wurtzite-type GaN with beryllium substituted on 25% and silicon on 25% of the cation sites, σ = 0, monodomain, single SQS configuration, Ga24Be12Si12N48 | HSE06 (remark: not checked against measurements) | elastic constant C11: 383 GPa | elastic constant C12: 119 GPa | elastic constant C13: 98 GPa | elastic constant C33: 422 GPa | elastic constant C44: 118 GPa
wurtzite AlN with B on 16.7% of the cation sites and Lu on 16.7% of the cation sites, stress-free, one quasi-random Al32B8Lu8N48 cell, single domain | LDA (remark: not checked against measurements) | elastic constant C11: 301 GPa | elastic constant C12: 139 GPa | elastic constant C13: 124 GPa | elastic constant C33: 287 GPa | elastic constant C44: 103 GPa